Calculated properties

## structural model 3 of the Si(001)/SiO2 interface, Si dangling bond (backed by three Si, a centre of the Pb family) with added NH2 near the interface, at a depth of 0.9 Å in the Si from interface 1
r2SCAN meta-GGA results
remark: one site in one model; shallow levels aren't counted; a lower structure may be missing
Fermi-level-independent charge state within the band gap of Si: 0.00 e